Computed values

When the polar Pca2₁ phase of HfO2 with 3.12 cat.% Mg and compensating vacancies on 1.56% of O sites (uniform switching through the tetragonal structure, (111) film, ε_biax = +2%, one quasirandom Hf31MgO63 cell) is calculated with LDA (remark: not checked against measurements; the tetragonal structure is distorted), the barrier height for polarization switching is 47.1 meV per formula unit, the energy of the switched state relative to the initial state, with the dopant sites unchanged is 6.0 meV per formula unit and the c-axis spontaneous polarization, half the polarization change on switching is 48.0 μC/cm2.
When polar orthorhombic (Pca21) HfO2 with Si on 6.25% of the cation sites and uncompensated vacancies on 1.56% of the O sites (stress-free, one quasi-random Hf30Si2O63 cell, uniform polarization reversal with oxygen crossing the cation planes, through Pbcm) is calculated with PBEsol (remark: not checked against measurements), the barrier height for polarization switching is 189.6 meV per formula unit, the energy of the switched state relative to the initial state, with the dopant sites unchanged is 12.7 meV per formula unit and the c-axis spontaneous polarization, half the polarization change on switching is 78.8 μC/cm2.
When polar orthorhombic ZrO2 whose cation sites are 6.25% Al and 6.25% Ga, with 3.12% of the O sites vacant to compensate (unstressed, one Zr28Al2Ga2O62 SQS, +P to −P along the lowest unconstrained path located, 32 f.u. switched) is calculated with r2SCAN (remark: not checked against measurements; the polar phase is strongly distorted; the saddle is unconfirmed), the barrier height for polarization switching is 66.0 meV per formula unit.
We ran PBEsol on polar orthorhombic (Pca21) Hf0.5Zr0.5O2 with Gd on 6.25% of the cation sites and Ta on 6.25% of the cation sites (stress-free, one quasi-random Hf14Zr14Gd2Ta2O64 cell, uniform polarization reversal with oxygen crossing the cation planes, through Pbcm) (remark: not checked against measurements) and found that its barrier height for polarization switching is 143.4 meV per formula unit, its energy of the switched state relative to the initial state, with the dopant sites unchanged is 0.3 meV per formula unit and its c-axis spontaneous polarization, half the polarization change on switching is 66.9 μC/cm2.
We ran r2SCAN on wz-AlN with a cation-site Sc concentration of 25% ((0001) epitaxial film, -2% biaxial strain, alloy modeled by one Al36Sc12N48 SQS, polarization reversal of 48 formula units along the lowest path found without constraints) (remark: not checked against measurements) and found that its barrier height for polarization switching is 83.2 meV per formula unit.
We ran r2SCAN on wz-AlN with a cation-site La concentration of 8.33% ((0001)-oriented film at +2% epitaxial strain, biaxial, one Al44La4N48 special quasirandom structure, uniform switching through the hexagonal layered (h-BN-type) phase) (remark: not checked against measurements) and found that its barrier height for polarization switching is 326.9 meV per formula unit, its energy of the switched state relative to the initial state, with the dopant sites unchanged is 1.1 meV per formula unit and its c-axis spontaneous polarization, half the polarization change on switching is 117.9 μC/cm2.
We ran r2SCAN on the polar Pca2₁ phase of Hf0.5Zr0.5O2 with 6.25 cat.% La and compensating vacancies on 1.56% of O sites (Hf15Zr15La2O63 SQS (one configuration), (001) film strained biaxially by -1%, collective polarization reversal with role reversal of polar and spacer layers) (remark: not checked against measurements) and found that its barrier height for polarization switching is 56.1 meV per formula unit, its energy of the switched state relative to the initial state, with the dopant sites unchanged is 33.6 meV per formula unit and its c-axis spontaneous polarization, half the polarization change on switching is 46.8 μC/cm2.
We ran LDA on the polar Pca2₁ phase of Hf0.5Zr0.5O2 with 3.12 cat.% Ca and compensating vacancies on 1.56% of O sites ((111) epitaxial film, +2% biaxial strain, alloy modeled by one Zr16Hf15CaO63 SQS, polarization reversal of 32 formula units along the lowest path found without constraints) (remark: not checked against measurements) and found that its barrier height for polarization switching is 20.4 meV per formula unit.
When polar orthorhombic (Pca21) ZrO2 with Ga on 6.25% of the cation sites and F on 3.12% of the anion sites (stress-free, one quasi-random Zr30Ga2O62F2 cell, uniform polarization reversal with the polar and spacer layers swapping roles) is calculated with PBEsol (remark: not checked against measurements), the barrier height for polarization switching is 45.8 meV per formula unit, the energy of the switched state relative to the initial state, with the dopant sites unchanged is 35.4 meV per formula unit and the c-axis spontaneous polarization, half the polarization change on switching is 46.7 μC/cm2.
We ran r2SCAN+rVV10 on wz-GaN with a cation-site Sc concentration of 8.33% ((0001) epitaxial film, -1% biaxial strain, alloy modeled by one Ga44Sc4N48 SQS, polarization reversal of 48 formula units along the lowest path found without constraints) (remark: not checked against measurements) and found that its barrier height for polarization switching is 114.5 meV per formula unit.
When ZrO2 (polar orthorhombic, No. 29) doped with Sc and Nb on 6.25% and 6.25% of the cation sites respectively (unstressed, one Zr28Sc2Nb2O64 SQS, uniform polarization inversion, SA-type oxygen displacement across the cation planes, Pbcm structure on the path) is calculated with HSE06 on r2SCAN+rVV10 geometries (remark: not checked against measurements), the barrier height for polarization switching is 154.6 meV per formula unit.
When wurtzite GaN with 8.33% Zn on the cation sublattice and 8.33% O on the anion sublattice (stress-free, single Ga44Zn4N44O4 special quasirandom structure, collective polarization reversal through the hexagonal-BN-like intermediate) is calculated with PBEsol (remark: not checked against measurements), the barrier height for polarization switching is 422.1 meV per formula unit and the energy of the switched state relative to the initial state, with the dopant sites unchanged is 0.1 meV per formula unit.
We ran HSE06 on r2SCAN+rVV10 geometries on the polar Pca2₁ phase of Hf0.5Zr0.5O2 with 12.5 cat.% Sb and compensating vacancies on 3.12% of O sites (unstressed, one Hf14Zr14Sb4O62 SQS, uniform polarization inversion, polar → tetragonal → reversed polar) (remark: not checked against measurements) and found that its barrier height for polarization switching is 49.7 meV per formula unit.
When wurtzite AlN alloyed with Ca and Zr at 16.7% and 16.7% of the cation sites, respectively (stress-free, single Al32Ca8Zr8N48 special quasirandom structure, collective polarization reversal through the hexagonal-BN-like intermediate) is calculated with r2SCAN+rVV10 (remark: not checked against measurements), the barrier height for polarization switching is 165.2 meV per formula unit, the energy of the switched state relative to the initial state, with the dopant sites unchanged is -16.9 meV per formula unit and the c-axis spontaneous polarization, half the polarization change on switching is 111.0 μC/cm2.
We ran r2SCAN on wurtzite AlN with Hf on 6.25% of the cation sites and compensating vacancies on 2.08% of the cation sites (stress-free, one quasi-random Al44Hf3N48 cell, lowest unconstrained path found for polarization reversal in 48 formula units) (remark: not checked against measurements) and found that its barrier height for polarization switching is 76.8 meV per formula unit.
We ran LDA on wz-AlN with a cation-site Cr concentration of 25% (stress-free, single Al36Cr12N48 special quasirandom structure, collective polarization reversal through the hexagonal-BN-like intermediate) (remark: not checked against measurements; a structure has almost no gap, so the k-mesh may be too coarse; an electronic state is unsure; a structure wasn't relaxed in its final electronic state) and found that its barrier height for polarization switching is 36.9 meV per formula unit and its energy of the switched state relative to the initial state, with the dopant sites unchanged is 2.0 meV per formula unit.
When polar orthorhombic (Pca21) Hf0.5Zr0.5O2 with Bi on 12.5% of the cation sites and compensating vacancies on 3.12% of the O sites (stress-free, one quasi-random Hf14Zr14Bi4O62 cell, lowest unconstrained path found for polarization reversal in 32 formula units) is calculated with r2SCAN (remark: not checked against measurements), the barrier height for polarization switching is 25.7 meV per formula unit.
We ran r2SCAN on wurtzite AlN with compensating vacancies on 2.08% of the cation sites and compensating vacancies on 2.08% of the N sites (stress-free, Al47N47 cell, lowest unconstrained path found for polarization reversal in 48 formula units) (remark: not checked against measurements) and found that its barrier height for polarization switching is 72.1 meV per formula unit.
We ran r2SCAN on Te-alloyed polar Pca2₁ HfO2 with Te on 3.12% of cation sites (unstressed, one Hf31TeO64 SQS, +P to −P along the lowest unconstrained path located, 32 f.u. switched) (remark: not checked against measurements) and found that its barrier height for polarization switching is 68.7 meV per formula unit.
When Ce-alloyed polar Pca2₁ ZrO2 with Ce on 6.25% of cation sites ((001) epitaxial film, biaxial strain of +1%, alloy modelled by one Zr30Ce2O64 SQS, spatially uniform switching by oxygen transit through the metal planes, via Pbcm) is calculated with HSE06 on r2SCAN+rVV10 geometries (remark: not checked against measurements), the barrier height for polarization switching is 172.9 meV per formula unit.
We ran LDA on polar orthorhombic (Pca21) HfO2 ((111) film at -3% biaxial strain, uniform polarization reversal with the polar and spacer layers swapping roles) (remark: not checked against measurements) and found that its barrier height for polarization switching is 48.5 meV per formula unit and its c-axis spontaneous polarization, half the polarization change on switching is 62.5 μC/cm2.
We ran r2SCAN+rVV10 on wz-GaN with a cation-site B concentration of 8.33% ((0001)-oriented film at -1% epitaxial strain, biaxial, one Ga44B4N48 special quasirandom structure, uniform switching through the hexagonal layered (h-BN-type) phase) (remark: not checked against measurements) and found that its barrier height for polarization switching is 522.4 meV per formula unit and its energy of the switched state relative to the initial state, with the dopant sites unchanged is -0.1 meV per formula unit.
We ran r2SCAN on wurtzite AlN with Er on 33.3% of the cation sites (stress-free, one quasi-random Al32Er16N48 cell, lowest unconstrained path found for polarization reversal in 48 formula units) (remark: not checked against measurements) and found that its barrier height for polarization switching is 35.1 meV per formula unit.
When wz-ZnO with a cation-site Be concentration of 25% (unstressed, one Zn36Be12O48 SQS, +P to −P along the lowest unconstrained path located, 48 f.u. switched) is calculated with r2SCAN+rVV10 (remark: not checked against measurements), the barrier height for polarization switching is 52.3 meV per formula unit.
When polar orthorhombic Hf0.5Zr0.5O2 whose cation sites are 3.12% Y and 3.12% Ga, with 1.56% of the O sites vacant to compensate (unstressed, one Hf15Zr15YGaO63 SQS, +P to −P along the lowest unconstrained path located, 32 f.u. switched) is calculated with r2SCAN (remark: not checked against measurements), the barrier height for polarization switching is 33.6 meV per formula unit.
We ran r2SCAN on Pca21-phase HfO2 in which Ce fills adjacent cation planes normal to a in turn, on 12.5% of the cation sites (Hf28Ce4O64 simulation cell under stress-free conditions, homogeneous 180° switching with the roles of the ferroelectric and spacer layers reversed) (remark: not checked against measurements; another path to the same state is lower) and found that its barrier height for polarization switching is 58.2 meV per formula unit.
When Si-alloyed polar Pca2₁ HfO2 with Si on 6.25% of cation sites ((001) epitaxial film, biaxial strain of +1%, alloy modelled by one Hf30Si2O64 SQS, spatially uniform switching by oxygen transit through the metal planes, via Pbcm) is calculated with HSE06 on r2SCAN+rVV10 geometries (remark: not checked against measurements; the polar phase is strongly distorted), the barrier height for polarization switching is 230.9 meV per formula unit.
When polar orthorhombic (Pca21) Hf0.5Zr0.5O2 with Sc on 6.25% of the cation sites and compensating vacancies on 1.56% of the O sites (stress-free, one quasi-random Hf15Zr15Sc2O63 cell, lowest unconstrained path found for polarization reversal in 32 formula units) is calculated with r2SCAN (remark: not checked against measurements; its saddle is one of uniform reversal), the barrier height for polarization switching is 45.1 meV per formula unit.
When wurtzite ZnO with Mg on 8.33% of the cation sites (stress-free, one quasi-random Zn44Mg4O48 cell, uniform polarization reversal through the layered hexagonal structure) is calculated with r2SCAN (remark: not checked against measurements), the barrier height for polarization switching is 103.2 meV per formula unit and the energy of the switched state relative to the initial state, with the dopant sites unchanged is 0.0 meV per formula unit.
We ran HSE06 on r2SCAN+rVV10 geometries on Ti-alloyed polar Pca2₁ HfO2 with Ti on 6.25% of cation sites (unstressed, one Hf30Ti2O64 SQS, +P to −P along the lowest unconstrained path located, 32 f.u. switched) (remark: not checked against measurements) and found that its barrier height for polarization switching is 68.4 meV per formula unit.
We ran HSE06 on r2SCAN+rVV10 geometries on wurtzite AlN alloyed with Be and Hf at 4.17% and 4.17% of the cation sites, respectively (stress-free, single Al44Be2Hf2N48 special quasirandom structure, collective polarization reversal through the hexagonal-BN-like intermediate) (remark: not checked against measurements) and found that its barrier height for polarization switching is 199.5 meV per formula unit.
When wz-AlN with a cation-site Gd concentration of 8.33% ((0001) epitaxial film, +2% biaxial strain, alloy modeled by one Al44Gd4N48 SQS, polarization reversal of 48 formula units along the lowest path found without constraints) is calculated with LDA (remark: not checked against measurements), the barrier height for polarization switching is 67.8 meV per formula unit.